Computed values

Compound; Case; Theory; Remark; log10(k∞/cm³ molecule⁻¹ s⁻¹) at 100 °C; log10(k∞/cm³ molecule⁻¹ s⁻¹) at 200 °C; log10(k∞/cm³ molecule⁻¹ s⁻¹) at 300 °C; log10(k∞/cm³ molecule⁻¹ s⁻¹) at 400 °C
gas-phase reaction CH3CH2SH + cyclo[NHSiH2NHSiH2] → CH3CH2SSiH2NHSiH2NH2; "second reactant: a molecular model of a silazane ring of two Si; surface modeled: silicon nitride"; transition-state theory with Eckart tunneling on r²SCAN-D4//ωB97X-D3(BJ); "not checked against measurements; a structure keeps a stray imaginary mode"; -24.5; -22.7; -21.4; -20.5